Calculated properties

r2SCAN meta-GGA predicts that orthorhombic K4P2Se6·4H2O [Cmce] has an energy separation between the two highest valence bands of 0.00 eV.
r2SCAN+U gives rhombohedral Ni3Fe2V(PO4)6 [R3] a cell volume per atom of 11.7 A^3/atom.